Calculated properties

Calculations on the complex formed by a substitutional iron impurity at the gallium site and a nitrogen interstitial (Fe$_{\mathrm{Ga}}$–N$_{\mathrm{i}}$) in α-gallium nitride (charge +1, spin 5/2, about C1 symmetry, nucleus: Ga with 4 N at 1.94 to 1.95 Å, 3.16 Å from the atom with the most spin) with DFT-HSE06 (remark: a state with opposed spins is lower; not HSE06's ground state; the isotropic part lacks core polarization) yield a ⁶⁹Ga A-tensor eigenvalue of least magnitude of 5.01 MHz, a ⁶⁹Ga principal hyperfine coupling constant (second largest in magnitude) of 5.52 MHz and a ⁶⁹Ga principal hyperfine coupling constant (largest in magnitude) of 8.08 MHz. With DD-PBE0 on HSE06 geometries, we obtain for an indium-on-phosphorus antisite (In$_{\mathrm{P}}$) in cubic indium phosphide in F$\bar{4}$3m (charge +2, spin 1, about C3v symmetry, nucleus: P with 4 In at 2.52 to 2.57 Å, 4.3 Å from the atom with the most spin, mean of 6 alike) (remark: the ground state is unsure; the isotropic part lacks core polarization) an isotropic component of the phosphorus-31 hyperfine tensor of 21.6 MHz and a dipolar ³¹P hyperfine coupling T (A∥ = A$_{iso}$ + 2T) of 10.7 MHz. Calculations on WF$_6$ on pristine cubic (zinc-blende) ZnS(110) (coverage 0.82 × 10¹⁴ cm⁻², molecular state) with r2SCAN+rVV10 in VASP (remark: this method missed its lab check) yield a ΔE$_{ads}$ (negative means binding) of -0.46 eV. With DD-PBE0 on HSE06 geometries, we obtain for N on O's site next to Sn on Hf's site in monoclinic HfO2 in P21/c (charge +2, spin 1/2, on the O site with 3 Hf at a mean 2.08 Å, about C1 symmetry, nucleus: Hf with 7 O at 2.03 to 2.25 Å, 3.08 Å from the atom with the most spin) (remark: the isotropic part lacks core polarization) an A$_{iso}$(¹⁷⁷Hf) of 26.1 MHz and a ¹⁷⁷Hf dipolar HFC A$_{dip}$ (A∥ = A$_{iso}$ + 2A_dip) of 2.71 MHz. With B3LYP-D4/C-PCM, we obtain for the cleavage of the Si–N bond of the silicon nitride cluster model Si(OH)$_3$-NHSiH$_3$ by H$_3$PO$_4$ in aqueous solution (1 M etchant, no further explicit water, associative path) (remark: this method missed its lab check; ωB97M-V's Si-N barriers are far below those from measured etch rates) a Gibbs free energy increase at 25 °C between the two points that define the ωB97M-V barrier of 19.8 kJ mol⁻¹. With G0W0@ωB97X-D3(BJ)//ωB97X-D3(BJ), we obtain for gaseous SbCl3(NH3) (name: amminetrichloroantimony) (remark: not checked against measurements) a binding energy of occupied level 2 counted down from the HOMO, degenerate levels counted once of 11.0 eV, a binding energy of occupied level 3 counted down from the HOMO, degenerate levels counted once of 11.5 eV, a binding energy of occupied level 4 counted down from the HOMO, degenerate levels counted once of 11.6 eV, a binding energy of occupied level 5 counted down from the HOMO, degenerate levels counted once of 11.9 eV, a binding energy of occupied level 6 counted down from the HOMO, degenerate levels counted once of 12.9 eV and a binding energy of occupied level 7 counted down from the HOMO, degenerate levels counted once of 13.6 eV. With HSE06 ΔSCF on r2SCAN+rVV10 geometries, we obtain for a C atom (bonded to 3 H and Si; C-Si 1.87 Å) of intact adsorbed SiMe3(NMe2) on bare (10$\bar{1}$0) face of beta-Si$_3$N$_4$ (at a coverage of 0.76/nm²) (remark: its lab check passed, but had no case like this; a bond of the surface opens) a BE(C 1s) relative to E$_{vac}$ of the surface prior to adsorption (single-line experimental calibration) of 290.89 eV. With HSE06 ΔSCF on r2SCAN+rVV10 geometries, we obtain for an O atom (bonded to Ru, and to Ti of the surface; one of 2 alike) of intact adsorbed RuO4 on chlorinated rutile TiO2(110), with 2.6 terminal Cl and 2.6 bridging Cl per nm² (at a coverage of 0.87/nm²) (remark: not checked against measurements; less sure, as electrons probably drifted into a level that the hole pulls down) an O 1s binding energy shift relative to O bonded to Ru in gas-phase RuO$_4$ of -1.01 eV. With dielectric-dependent r2SCAN hybrid on r2SCAN geometries, we obtain for Ga on As's site at the As core of the Lomer edge dislocation in GaAs in F-43m (Burgers vector 1/2⟨110⟩, line along ⟨110⟩, glide plane (001), core structure: 5/7 ring, one defect per 16.0 Å of line) (remark: the same calculation in r2SCAN missed its lab check in Si; may be much too strong, as the cell's other dislocations add to the shear; includes the potential of a charged line, which depends on the cell; the crystal between the cell's cores is strongly sheared) a dislocation binding energy (positive = attractive), E$_F$ at 47% of the gap above the VBM, charge -2 at the core and -1 in the bulk of 1.49 eV. Calculations on a free-standing [0001] NW (diameter 0.95 nm) of VSi$_2$ (vanadium disilicide) in P6$_2$22 (36 atoms per unit cell, composition V$_{12}$Si$_{24}$) with RPBE on rescaled r2SCAN geometries yield a DOS at E$_F$ of 0.430 states/(eV atom). Calculations on the F⁻-induced scission of the Ti–O bond of TiF$_3$-OSi(OH)$_3$ (a model cluster for Ti silicate) in water (3 added explicit waters, c(etchant) = 1 mol/L, via initial addition of the new group to the metal) with LC-ωPBE-D3(BJ)/SMD//B3LYP-D4 (remark: this method missed its lab check; the metal has fewer neighbors than in many solids, so may react far more easily than its film; the metal may hold too few waters; ωB97M-V's barriers on metals are below measured ones; forms with a further bridge, which can be much lower, were left out) yield an activation free energy at 25 °C (largest rise from the reactants or any earlier minimum) of 39.6 kJ mol⁻¹ and a base-10 logarithm of the per-bond Eyring rate in s⁻¹ at 25 °C and an etchant concentration of 1 mol L⁻¹ of 5.9. With r2SCAN+rVV10, we obtain for the etch step (*Ge)3GeBr + Cl2(g) → (*Ge)2GeBrCl + *GeCl (Cl2 breaking the Ge-Ge back bond) on Ge(111) with one Br on each top Ge atom (cell area 1.25 nm²) (remark: not checked against measurements; an adsorbed atom ends beneath the surface) a reaction energy from the separated reactants to the product, at the best site found of 0.80 eV. Calculations on Cr on Cd's site in Mg3CdTe4 in P-43m (an ordered alloy) with DD-RSH-CAM (remark: this method missed its lab check on levels) yield a luminescence band width at 300 K for capture of a hole by the defect with charge -1 of 0.26 eV. With LAK ΔSCF on r2SCAN geometries, we obtain for a metal with a share of the trapped electrons at an O vacancy holding one H (charge -1; with two electrons trapped on metals) in amorphous InGaZnO_x (In/Ga/Zn molar ratio 3/1/1) (remark: not checked against measurements; a learned potential made the glass; without the cell's charged background, about 0.2 eV higher per unit of positive charge; most sites may ionize in a larger cell; some sites include a lasting rearrangement of the glass; most sites are probably less stable than at charge +1) a Zn 2p core-level shift (CLS) averaged over 5 Zn sites and referenced to the mean Zn binding energy in the defect-free film of -0.01 eV, a lower end of the range of Zn 2p binding-energy shifts ΔE$_b$ at 5 Zn sites (zero at the Zn mean of the film without defects) of -0.17 eV and a highest Zn 2p core-level shift among 5 Zn sites, relative to the mean Zn 2p binding energy of the defect-free film of 0.23 eV. Calculations on the gas-phase abstraction W((CH3)3CN)2(N(CH3)2)2 + H → W(CH3C(CH2)(CH3)N)((CH3)3CN)(N(CH3)2)2 + H2 with r2SCAN-D4//ωB97X-D3(BJ) (remark: the same calculation in ωB97M-V missed its lab check on activation energies) yield a ΔH‡ (298 K, doublet path, vs. separated reactants) of 9.0 kJ mol⁻¹. With DFT-r2SCAN, we obtain for an O atom (bonded to 1 Ga and 2 Zn; 3.88 Å from the defect) at interstitial H (charge -1; as H on metal; nearest metals Zn at 1.6 Å, Zn at 1.8 Å, Ga at 2.5 Å, Zn at 3.1 Å and In at 3.2 Å) in amorphous InGaZnO_x (In/Ga/Zn molar ratio 1/3/6) (remark: such values missed their lab check; a learned potential made the glass; usually not the lowest form at this charge) a C_Q (e²qQ/h) of ¹⁷O of -4.51 MHz and an asymmetry parameter of the nuclear quadrupole interaction of 0.86. With DFT-HSE06, we obtain for a substitutional iridium impurity at the silicon site (Ir$_{\mathrm{Si}}$) in α-quartz silica in P3$_2$21 (charge -2, spin 1/2, about C1 symmetry, nucleus: O with 1 Si at 1.58 Å and 1 Ir at 1.98 Å, 1.98 Å from the atom with the most spin) a principal component of A(¹⁷O) with the smallest absolute value of 6.95 MHz, an intermediate-magnitude principal value of the ¹⁷O hyperfine tensor of 9.87 MHz, a ¹⁷O principal hyperfine coupling constant (largest in magnitude) of -37.9 MHz and a core spin-polarisation contribution to A$_{iso}$(¹⁷O) of 10.8 MHz. With rev-vdW-DF2, we obtain for an ordered monolayer of the carboxylic acid C19H38O2 (R-COOH → RCOO* + ½ H2, R = octadecyl) on adsorbate-free Re(0001) surface (surface density 3.81 molecules per nm², 1 in each cell) (remark: not checked against measurements) a ΔE$_{rxn}$ per molecule (vs uncoated surface + gas, negative if favourable) of -2.89 eV, an area-normalized reaction energy with respect to the uncoated substrate and the vapor (negative values favorable) of -11.0 eV/nm² and a WF of the uncoated surface of 5.27 eV. Calculations on *CH$_3$CH$_2$I → *C$_2$H$_5$ + *I on Mo(110) predosed with chlorine to 8.9 atoms nm⁻² (A = 1.12 nm²) with harmonic transition-state theory on RPBE//rev-vdW-DF2 (remark: the barrier may be too high, as the path starts above the reactants' lowest state; the saddle is mainly another motion than the bond's breaking) yield a log10 γ (reaction probability per gas-phase collision with the surface, no blocking by the layer, 300 °C) of -29.5. With DFT-r2SCAN, we obtain for Si-site N in the core of the 30° Si-core Shockley partial in SiC (silicon carbide) in F$\bar{4}$3m (Burgers vector 1/6⟨112⟩, line along ⟨110⟩, glide plane (111), core structure: glide set, with its core atoms paired along the line, one defect per 12.3 Å of line) (remark: not checked against measurements) a charge transition level ε(+1/0) at the dislocation core, relative to the bulk VBM of 0.96 eV, a charge transition level ε(0/-1) at the dislocation core, relative to the bulk VBM of 1.61 eV and a Fermi level above the bulk VBM at which the defect in the bulk changes between charge states +1 and 0 of 1.35 eV. Calculations on interstitial C near the interface of Al2O3 on 4H-SiC(0001) (0.7 Å into the amorphous Al2O3 from interface 1, the Si face, (0001), of 4H-SiC against Al2O3, bonded to 1 C + 3 Si at charge +2, bonded to 4 Si at charge -2, Fermi level at the VBM of 4H-SiC, against graphite) with HISS (remark: one site in one model; includes a wider rearrangement of the stack; its depth differs with its charge; not checked against measurements) yield a defect formation energy E$_f$ for q = +2 of 0.41 eV and a defect formation energy E$_f$ for q = +1 of 3.54 eV. With optB86b-vdW, we obtain for a bilayer of GaSe-type GaInS2 (S-In-Ga-S from the bottom) on PtSe2 in AbC BaaB stacking (sites labeled bottom to top, uppercase for anions and lowercase for cations, strained to the same lattice parameter) (remark: not checked against measurements) an electrostatic potential difference (vacuum above minus vacuum below) of 340.8 mV, a rigid-layer shear mode frequency of 15.2 1/cm and a layer-breathing mode (LBM) frequency for rigid layers of 26.8 1/cm. With r2SCAN with a full core hole, we obtain for an O atom (of a hydroxyl; neighbours Ga at 1.95 Å (which has 5 O), Ga at 1.99 Å (5 O); H at 0.974 Å; 0.97 Å from the defect) at interstitial H (charge +1; as a hydroxyl; nearest metals Ga at 2.5 Å, Ga at 2.5 Å, Ga at 3.3 Å, Zn at 3.4 Å and Ga at 3.5 Å) in amorphous InGaZnO_x (In/Ga/Zn molar ratio 1/3/2) (broadening width 1 eV, energies corrected to reproduce the experimental peak in ZnO) (remark: such values missed their lab check; a learned potential made the glass) an onset energy of the oxygen K-edge NEXAFS spectrum at the 0.25 Mb level of 533.90 eV, an intensity-weighted mean energy of the O K-edge absorption (528–548 eV) of 539.40 eV, an O K-edge XAS peak position (1st of 2 peaks) of 536.2 eV and a photon energy of O K-edge absorption peak 2 of 2 of 544.6 eV. Calculations on Y on Al's site in rhombohedral LaAlO3 in R-3c with DD-RSH-CAM yield a free-to-bound emission linewidth at 300 K (electron capture in charge state +1) of 0.79 eV. With PBE0-D3(BJ)/SMD//B3LYP-D4, we obtain for the aqueous cleavage of the Si-N bond of Si(OH)3-N(SiH3)2 (a cluster model of silicon nitride) by H2O2 (keeping its O-O bond) (3 further explicit waters, etchant at 1 mol/L, associative path) (remark: this method missed its lab check; ωB97M-V's Si-N barriers are far below those from measured etch rates) an activation free energy at 25 °C (largest rise from the reactants or any earlier minimum) of 97.2 kJ mol⁻¹ and a base-10 logarithm of the per-bond Eyring rate in s⁻¹ at 25 °C and an etchant concentration of 1 mol L⁻¹ of -4.2. Calculations on an O atom (neighbours Ga at 1.85 Å (which has 4 O), Zn at 1.94 Å (4 O), Zn at 2.00 Å (4 O)) in amorphous InGaZnO4 of low density (4.75 g/cm³) (defect-free, quenched sample 5, rearranged to a lower form, 1 eV broadening, energy scale calibrated to ZnO's measured peak) with LAK with a full core hole on r2SCAN geometries (remark: not checked against measurements; a learned potential made the glass) yield an absolute height of the 1st of 3 peaks in the oxygen K-edge absorption spectrum of 1.06 Mb, a maximum cross-section σ$_{max}$ of O K-edge absorption peak 2 of 3 of 0.81 Mb and a σ$_{abs}$ at the 3rd of 3 O K-edge peaks of 0.45 Mb. Calculations on tetragonal (P42/nmc) Hf0.5Zr0.5O2 with Gd on 12.5% of the cation sites, Si on 6.25% of the cation sites and compensating vacancies on 3.12% of the O sites (stress-free, one quasi-random Hf13Zr13Gd4Si2O62 cell) with DFT (LDA) (remark: the same calculation in r2SCAN+rVV10 missed its lab check; the tetragonal cell is distorted, and is tetragonal only on average) yield a tr(ε^S)/3 (static, relative) of 28.5, a smallest eigenvalue of the static ε$_r$ tensor at zero strain change of 26.2, a median principal value of the static relative permittivity tensor, constant strain of 29.1 and a largest principal static dielectric constant at fixed strain of 30.4. Calculations on the ligand transfer F* + SiHCl3 → Cl* + SiHFCl2, which hands Cl to a top Zn atom (originally bonded to 4 F and 1 O) on fluorinated wurtzite ZnO (10$\bar{1}$0) surface with an F coverage of 11.9 nm⁻² (cell area 1.34 nm²) with RPBE//r2SCAN+rVV10 (remark: not checked against measurements; includes a rearrangement after desorption; the by-product is still bonded; the ligand ends on another atom; the surface is metastable, as it has a lower form) yield a desorption energy of the gaseous reaction product of -2.69 eV. With DFT-r2SCAN, we obtain for a Ga atom (bonded to 4 O; 3.94 Å from the defect) at an O vacancy holding one H (charge -1; as H on metal; the missing O was bonded to 3 Ga; nearest metals Ga at 1.7 Å, Ga at 1.7 Å, Ga at 1.7 Å, Ga at 3.5 Å and Ga at 3.7 Å) in amorphous InGaZnO_x (In/Ga/Zn molar ratio 1/4/1) (remark: not checked against measurements; a learned potential made the glass; metals trap two of the electrons, and in HSE06 such forms are almost never as stable as charge +1; without the cell's charged background, about 0.2 eV higher per unit of positive charge; with the core hole its sign may differ) an initial-state Ga 1s core-level shift (CLS) from the mean Ga binding energy in the defect-free film of 0.00 eV and an initial-state gallium 1s core-electron binding energy minus that of the same atom without the defect of 0.11 eV. Calculations on diffusion of the Al self-interstitial along the coincidence interface of RuAl(110) with Ta-terminated WC-type TaN(0001) (6:10 lattice match, 24.7° rotation, strains of 1.6% and -0.5% in TaN) with DFT-r2SCAN (remark: this method missed its lab check; an idealized interface; the defect's lowest form includes an antisite, and might come apart; a path might leave an antisite behind) yield a migration barrier in the easiest direction minus the bulk's, plus the segregation energy of -0.37 eV. Calculations on a C atom (bonded to 1 H at 1.08 Å and 3 Si at 1.86 to 1.87 Å; bonded to the added H; 3.9 Å into the 4H-SiC from the interface at the Si face (0001) of 4H-SiC) at a Si vacancy with added 3 H (charge 0; spin moment 1 μB; 3.1 Å into the 4H-SiC from the interface at the Si face (0001) of 4H-SiC) in a stack of 4H-SiC slab with SiO$_2$-covered polar surfaces with PBEsol ΔSCF on HSE06 geometries (remark: atoms' shifts narrowly missed their lab check; one small model of the interface) yield a C 1s initial-state shift referenced to the same atom without the defect of -0.26 eV and a C 1s chemical shift due to final-state effects, relative to the same atom in the defect-free system of 0.24 eV. Calculations on SiH2F adsorbed on Si-terminated HfSi(210) (axes b < c < a) with rev-vdW-DF2 yield a net atoms-in-molecules (AIM) charge of the adsorbate of -0.58 e, a work function change upon adsorption at one adsorbate per 1.07 nm² of 0.22 eV and a harmonic ν$_{max}$ of the adsorbate of 1655 1/cm.